At the SevenNet-0 (machine-learned potential) level, a chromium substitutional on tin in NaCl-type SnSe (substituted fraction x = 1/16) shows a substitution energy of 0.52 eV. At the HSE06 hybrid DFT level, a hafnium substitutional on scandium in rhombohedral Sc<sub>2</sub>Pd<sub>4</sub>ZnIn (R-3m) (substituted fraction x = 1/8) shows a substitution energy of 0.56 eV. According to AM05, an indium substitutional on silicon in hexagonal TiSiC<sub>2</sub> (P6<sub>3</sub>mc) (substituted fraction x = 1/8) (remark: doubtful: it includes the strain energy of another functional's geometry) has a substitution energy of 3.39 eV. According to r2SCAN meta-GGA, a germanium substitutional on indium (site 2 of 3) in tetragonal Ag<sub>2</sub>In<sub>5</sub> (I4/mmm) (substituted fraction x = 1/25) has a substitution energy of 0.55 eV. According to r2SCAN meta-GGA, a chromium substitutional on palladium in cubic PdSe<sub>2</sub> (substituted fraction x = 1/8) has a substitution energy of -0.65 eV. According to DFT (PBEsol), As substituting for S in Be2SSe (I-42d) (1 in 8) has a substitution energy of 3.00 eV. At the r2SCAN+D3(BJ) level, a sulfur substitutional on nitrogen (3-fold site) in orthorhombic Hf<sub>3</sub>N<sub>2</sub>O<sub>3</sub> (Cmc2<sub>1</sub>) (substituted fraction x = 1/8) (remark: doubtful: it includes the strain energy of another functional's geometry) shows a substitution energy of 1.92 eV. At the r2SCAN+rVV10 level, a cobalt substitutional on iron in monoclinic NaFeS<sub>2</sub>O<sub>8</sub> (C2/m) (substituted fraction x = 1/4) (remark: not the ground state; doubtful: it includes the strain energy of another functional's geometry) shows a substitution energy of 1.48 eV. According to r2SCAN meta-GGA, a tellurium substitutional on selenium in tetragonal Pd<sub>3</sub>Se<sub>4</sub> (I4<sub>1</sub>/amd) (substituted fraction x = 1/16) has a substitution energy of 0.07 eV. At the r2SCAN+D3(BJ) level, As substituting for Se (site 5 of 5) in ZrSSe (P3m1) (1 in 15) shows a substitution energy of 2.34 eV. According to LAK, a tantalum substitutional on niobium in cubic NbRhNi<sub>4</sub> (F-43m) (substituted fraction x = 1/4) (remark: doubtful: it includes the strain energy of another functional's geometry) has a substitution energy of -0.19 eV. According to PET-OMAD-S (machine-learned potential), a magnesium substitutional on copper in orthorhombic Ca<sub>2</sub>CuO<sub>3</sub> (Immm) (substituted fraction x = 1/5) has a substitution energy of -2.54 eV. According to DFT (PBEsol), a lithium substitutional on germanium in monoclinic Ca<sub>2</sub>SnGeSe<sub>4</sub> (P2/m) (substituted fraction x = 1/4) has a substitution energy of -1.50 eV. At the HSE06 hybrid DFT level, a hydrogen substitutional on fluorine in cubic ScF<sub>3</sub> (Pm-3m) (substituted fraction x = 1/24) shows a substitution energy of 5.26 eV. According to MACE-MPA-0 (machine-learned potential), an aluminum substitutional on germanium (5-fold site) in tetragonal LaNiGe<sub>3</sub> (I4mm) (substituted fraction x = 1/15) has a substitution energy of -0.08 eV. At the r2SCAN meta-GGA level, a gold substitutional on germanium in orthorhombic Ag<sub>2</sub>GeSiTe<sub>4</sub> (Fmm2) (substituted fraction x = 1/4) (remark: doubtful) shows a substitution energy of -0.07 eV. According to AM05, a tin substitutional on aluminum in cubic Mo<sub>3</sub>Al<sub>2</sub>C (P4<sub>1</sub>32) (substituted fraction x = 1/16) (remark: doubtful: it includes the strain energy of another functional's geometry) has a substitution energy of 1.18 eV. At the PET-OMat-S (machine-learned potential) level, a chromium substitutional on copper in tetragonal Cu<sub>2</sub>NiZnTe<sub>4</sub> (I-42m) (substituted fraction x = 1/8) shows a substitution energy of 0.37 eV. At the r2SCAN meta-GGA level, a titanium substitutional on aluminum in cubic Co<sub>2</sub>FeAl (Fm-3m) (substituted fraction x = 1/8) (remark: doubtful) shows a substitution energy of 0.13 eV. At the r2SCAN+SOC level, Bi substituting for Sc (next to 3 Sb, 2 Sc and 3 Te) in Sc10Sb3Te3 (P-62m) (1 in 20) (remark: doubtful: it includes the strain energy of another functional's geometry) shows a substitution energy of 2.10 eV. According to r2SCAN meta-GGA, a silicon substitutional on germanium in Heusler FeCo<sub>2</sub>Ge (Fm-3m) (substituted fraction x = 1/8) has a substitution energy of -0.82 eV. According to MACE-MPA-0 (machine-learned potential), an indium substitutional on germanium (site 1 of 3) in monoclinic Ge<sub>3</sub>Si<sub>2</sub> (C2/c) (substituted fraction x = 1/18) has a substitution energy of 0.83 eV. According to optB88-vdW, a bromine substitutional on tellurium in rhombohedral LaYBiTe (R3m) (substituted fraction x = 1/7) (remark: doubtful: it includes the strain energy of another functional's geometry) has a substitution energy of 0.38 eV. At the r2SCAN meta-GGA level, Te substituting for S in BaS2 (C2/c) (1 in 16) shows a substitution energy of 0.75 eV.